DFT results

## orthorhombic Zr-Ag-In-Sn compound ZrAgInSn in Pmmm
MS-PBEl results
density of states within about 0.4 eV of the Fermi level: 0.383 states/eV per atom

## orthorhombic Mo-W-Pt-Cu compound MoW2Pt6Cu3 in Cmmm
AM05 results
density of states within about 0.4 eV of the Fermi level: 0.526 states/eV per atom

## rhombohedral Sc-Co-Pt compound Sc2Co3Pt in R-3m
TASK results
density of states within about 0.4 eV of the Fermi level: 0.643 states/eV per atom
spin polarisation near the Fermi level: -44.91 %
largest spin moment on one atom: 1.626 μB

## tetragonal MoSi7C8 in I-4m2, Ga substituting for Si (site 2 of 2), 1 in 14
DFT (LDA) results
density of states within about 0.4 eV of the Fermi level: 0.221 states/eV per atom
net spin moment of the cell: 0.003 μB
largest spin moment on one atom: 0.003 μB

## rhombohedral Sc2Ge3S3Te3 in R3m, Mn substituting for Sc (3-fold site), 1 in 6
r²SCAN+rVV10 results
density of states within about 0.4 eV of the Fermi level: 0.125 states/eV per atom
spin polarisation near the Fermi level: -0.19 %
net spin moment of the cell: 5.002 μB
largest spin moment on one atom: 4.364 μB

## tetragonal titanium nickel phosphide (TiNi4P2) in P4_2/mnm
DFT (r2SCAN) results
density of states within about 0.4 eV of the Fermi level: 0.731 states/eV per atom

## tetragonal titanium iridium oxide (Ti3IrO) in I4/mcm
DFT (PBEsol) results
density of states within about 0.4 eV of the Fermi level: 0.794 states/eV per atom

## MgLaSn2 in I-42m, Sr substituting for La (12-fold site), 1 in 8
hybrid DFT (HSE06) results
density of states within about 0.4 eV of the Fermi level: 0.250 states/eV per atom

## rhombohedral Ca-Ru-Zn compound Ca2RuZn3 in R-3m, neutral antisite Ca on the Ru sublattice, 24-atom cell
SG4 results
density of states within about 0.4 eV of the Fermi level: 0.566 states/eV per atom

## ZrZn3 in Pm-3m
r²SCAN+SOC results
density of states within about 0.4 eV of the Fermi level: 0.609 states/eV per atom

## tetragonal V-Cr-Fe compound VCrFe5 in I4mm
DFT (r2SCAN) results
remark: doubtful
density of states within about 0.4 eV of the Fermi level: 0.553 states/eV per atom
spin polarisation near the Fermi level: -18.03 %
largest spin moment on one atom: 2.799 μB

## rhombohedral chromium selenide (Cr3Se8) in R-3, neutral Cr-site vacancy, 33-atom cell
DFT (PBEsol) results
density of states within about 0.4 eV of the Fermi level: 0.320 states/eV per atom
spin polarisation near the Fermi level: 5.42 %
net spin moment of the cell: 23.15 μB
largest spin moment on one atom: 2.862 μB